orthorhombic Ba3Pd4Ge4 (Immm) by r2SCAN → average Bader charge of Ba 1.28 e, average Bader charge of Pd -0.66 e, average Bader charge of Ge -0.30 e
hexagonal TiNbCP (P-6m2) by r2SCAN → average Bader charge of Ti 1.64 e, average Bader charge of Nb 1.55 e, average Bader charge of C -1.90 e, average Bader charge of P -1.30 e
β-RbMnCl3·2H2O by r2SCAN+U → average Bader charge of Rb 0.88 e, average Bader charge of Mn 1.53 e, average Bader charge of O -1.27 e, average Bader charge of H 0.62 e, average Bader charge of Cl -0.78 e
tetragonal CaV4O9 (P4/n) by r2SCAN+U → average Bader charge of Ca 1.66 e, average Bader charge of V 2.11 e, average Bader charge of O -1.12 e